post-reaction complex of the ligand exchange AlCl3 + Al(C2H5)3 → Al(C2H5)Cl2 + Al(C2H5)2Cl in the gas phase, singlet
functional: ωB97X-D3(BJ)
separation of the aluminum and chlorine atoms between which the reaction forms a bond: 2.31 Å
Mayer bond index of the Al-Cl bond that the reaction creates: 0.60

amorphous Si$_3$N$_4$ film surface with NH$_2$ and NH site densities of 4.3 and 4.3 nm⁻², respectively, bis(ethylcyclopentadienyl)ruthenium adsorbed on a full inhibitor layer of hexafluoroacetylacetone (enol) (bound by Hhfac + NH2* → C5HO2F6* + NH3; 1.7 per nm²), 1.16 nm² cell
functional: transition-state theory on optB88-vdW//r2SCAN+rVV10
remark: not checked against measurements; one patch of a glass that a learned potential made; the slab has a lower form; with estimated vibrations
k$_B$ T² d ln k$_{des}$/dT for molecular desorption at 250 °C: 0.79 eV
log10(k$_{des}$/s⁻¹) for molecular desorption at 150 °C: 8.8
log10(k$_{des}$/s⁻¹) for molecular desorption at 250 °C: 10.6
log10(k$_{des}$/s⁻¹) for molecular desorption at 350 °C: 11.8

unimolecular decomposition of CrOCl$_4$(g) to CrOCl$_3$(g) and Cl(g)
functional: r2SCAN-D4//ωB97X-D3(BJ)
remark: not checked against measurements
BDE(0 K): 0.77 eV

a-InGaZnO$_4$ (cooling rate 3 K/ps), O atom (of a hydroxyl; neighbours Zn at 1.93 Å (which has 4 O), Zn at 2.04 Å (4 O), In at 2.23 Å (6 O); H at 0.999 Å; 1.0 Å from the defect) at interstitial H (charge -1; as a hydroxyl; nearest metals Ga at 2.3 Å, Zn at 2.5 Å, Zn at 2.6 Å, In at 3.0 Å and Zn at 3.1 Å)
functional: r2SCAN
remark: not checked against measurements; a learned potential made the glass; it may ionize in a larger cell; metals trap two of the electrons, and in HSE06 such forms are almost never as stable as charge +1; without the cell's charged background, about 0.2 eV higher per unit of positive charge; with the core hole its sign may differ
ΔE$_B$(O 1s, initial state) with respect to the pristine-film O average: 0.23 eV
initial-state O 1s core-level shift (CLS) from the same atom's binding energy in the pristine structure: 1.14 eV

(La, Al) co-substituted perovskite SrTiO$_3$ (1 La on Sr sites and 1 Al on Ti sites per 4 formula units), lowest arrangement found, (001) film at 0% biaxial strain, space group P1, pseudocubic axes a ≤ b, single domain at 0 K and fixed strain
functional: r2SCAN+rVV10 with PBEsol's Born charges and ε∞
remark: this method missed its lab check; for one orientation of the dopants; the cell is polar, so this may be a frozen ferroelectric's response; omits the quantum motion that keeps real SrTiO3 non-polar
orientationally averaged static dielectric constant: 156
static dielectric constant ε$_s$ normal to the film plane: 60.7
static dielectric constant along a: 107
ε$_b$(0): 301
static permittivity parallel to the c axis: 60.7

coincidence interface of Al-terminated θ-CuAl2(001) with N-terminated WC-type TaN(0001), matched at 3:15 surface cells, rotated by 15°, TaN strained by 0.1% and -3.7%
functional: r2SCAN
remark: an idealized interface; the partner is strained, as a thick film wouldn't be; a lower structure may exist
shortest Al-N distance across the interface: 1.87 Å
shortest Al-Ta distance across the interface: 2.94 Å
shortest Cu-N distance across the interface: 3.08 Å

the reaction Ru(PF3)3* → Ru(PF3)2* + PF3* on Al-terminated RuAl(100)
functional: harmonic transition-state theory on RPBE//rev-vdW-DF2
remark: the barrier may be too low, as DFT didn't follow the whole path
200 °C forward rate constant, log10(k/s⁻¹): 0.9
300 °C forward rate constant, log10(k/s⁻¹): 3.2
400 °C forward rate constant, log10(k/s⁻¹): 4.8

second transition state in the aqueous cleavage of the Si-N bond of Si(OH)3-NHSi(CH3)3 (a cluster model of SiCN) by acid hydrolysis with H3O⁺, 3 further explicit waters, etchant at 1 mol/L, associative path; at this point: Si-N breaks and 2 H transfers
functional: ωB97M-V/SMD//B3LYP-D4
Wiberg bond order between the central Si and the leaving N: 0.25
intrinsic atomic orbital partial charge on the central silicon atom: 1.89 e
leaving N atom charge (IAO): -0.96 e

chlorine substituting for aluminum at the Σ5 (310)[001] symmetric tilt grain boundary in θ-CuAl$_2$, solute coverage of one atom per 0.91 nm²
functional: PBEsol
remark: not checked against measurements
free-surface minus interface segregation energy per solute atom (Rice-Wang, negative = embrittling), with the most stable site on either fracture surface: -1.82 eV

gas-phase reaction Al(CH3CH(CH2)CH3)2(dmap) → Al(dmap) + CH3CH(CH3)CH2CH2CH(CH3)CH3, dmap: 1-dimethylamino-2-propoxide
functional: r2SCAN+rVV10//PBE0-D3(BJ)
remark: not checked against measurements
heat of reaction, ΔH, at 298 K: 158.0 kJ/mol

a free-standing (010) film of 6 cation layers cut from polar orthorhombic (Pca21) HfO2, polar axis c, with 2 HF taken up on each face per 26 Å² cell
functional: r2SCAN+rVV10
remark: not checked against measurements
average bond distance in metal layer 1 counting inward from the surface (mean of top and bottom): 2.102 Å
average bond distance in metal layer 2 counting inward from the surface (mean of top and bottom): 2.132 Å
average bond distance in metal layer 3 counting inward from the surface (mean of top and bottom): 2.131 Å

bare NiAl(110) surface, surface Al atom (bonded to 8 Ni and 6 Al, and to N of the adsorbate; 2.0 Å below the adsorbate-free surface's top heavy atom) beside adsorbed atomic N, coverage 1.08 per nm²
functional: r2SCAN+rVV10
remark: a bond of the surface opens
minimum Al–Ni bond length: 2.46 Å
largest bonded Al–Ni distance: 2.63 Å
shortest Al–Al bond length: 2.79 Å
maximum bond distance r$_{max}$(Al–Al): 2.93 Å
aluminum–nitrogen bond distance to the adsorbate: 2.29 Å